First-principles data

Formula	Symmetry	Theory	Result	measured
MnFe2Ni3	P2/m	PET-OMat-S (machine-learned potential)	G_VRH 66.98 GPa; polycrystalline Young's modulus (Hill) 169.2 GPa; Poisson's ratio νH in the Hill approximation 0.263; longitudinal acoustic velocity (polycrystalline average) 5.008 km s⁻¹; polycrystalline shear wave velocity 2.839 km s⁻¹; ΘD (elastic) 417.4 K	-
Cd6S3TeSe2	P31m	PET-OMat-S+D3(BJ) (machine-learned potential)	G_VRH 13.67 GPa; polycrystalline Young's modulus (Hill) 37.68 GPa; highest Gamma-point phonon wavenumber of the calculated cell 264.7 cm⁻¹; mixing enthalpy with respect to P3m1 Cd₂SSe and P3m1 Cd₂STe -1.050 meV per atom; Poisson's ratio νH in the Hill approximation 0.379; longitudinal acoustic velocity (polycrystalline average) 3.648 km s⁻¹	-
zinc-blende CdTe	-	RPBE	G_VRH 11.52 GPa; polycrystalline Young's modulus (Hill) 30.22 GPa; single-crystal elastic constant C11 36.48 GPa; single-crystal elastic constant C12 21.92 GPa; single-crystal elastic constant C44 15.66 GPa; Poisson's ratio νH in the Hill approximation 0.312	shear modulus = 14.2 GPa, Young's modulus = 37 GPa (zincblende), C11 = 53.8 GPa (293 K), C12 = 36.9 GPa (300 K), C44 = 20.44 GPa (zincblende, 300 K), Poisson's ratio = 0.4
B2AsN	P-4m2	PBE	G_VRH 167.8 GPa; polycrystalline Young's modulus (Hill) 390.6 GPa; mixing enthalpy with respect to F4̄3m BAs and F4̄3m BN 722.6 meV per atom; Poisson's ratio νH in the Hill approximation 0.164; longitudinal acoustic velocity (polycrystalline average) 9.380 km s⁻¹; polycrystalline shear wave velocity 5.948 km s⁻¹	-
C3 N3 Nb3 Ta2 W1	No. 157	PET-OMat-S (machine-learned potential)	G_VRH 155.8 GPa; polycrystalline Young's modulus (Hill) 401.2 GPa; single-crystal elastic constant C11 536.7 GPa; single-crystal elastic constant C12 214.7 GPa; single-crystal elastic constant C13 191.7 GPa; single-crystal elastic constant C33 557.0 GPa	-
SnHf2SiO8	P2	PBE	G_VRH 84.78 GPa; polycrystalline Young's modulus (Hill) 222.3 GPa; highest Gamma-point phonon wavenumber of the calculated cell 766.5 cm⁻¹; Poisson's ratio νH in the Hill approximation 0.311; longitudinal acoustic velocity (polycrystalline average) 6.274 km s⁻¹; polycrystalline shear wave velocity 3.286 km s⁻¹	-
ordered InP₀.₆As₀.₄	No. 119	PET-OMat-S (machine-learned potential)	G_VRH 28.98 GPa; polycrystalline Young's modulus (Hill) 73.71 GPa; single-crystal elastic constant C11 99.08 GPa; single-crystal elastic constant C12 21.60 GPa; single-crystal elastic constant C13 41.05 GPa; single-crystal elastic constant C33 78.51 GPa	-
Al1 Ga1 N1 P1	No. 156	PET-OMAD-S (machine-learned potential)	G_VRH 48.67 GPa; polycrystalline Young's modulus (Hill) 127.2 GPa; single-crystal elastic constant C11 159.3 GPa; single-crystal elastic constant C12 77.06 GPa; single-crystal elastic constant C13 68.60 GPa; single-crystal elastic constant C33 255.4 GPa	-